First-principles data

We ran RPBE on BaCd₂S₃ (space group Cmmm) (at a pressure of 4 GPa) and found that its average DOS within approximately ±0.2 eV of the Fermi level is 0.052 states/eV per atom.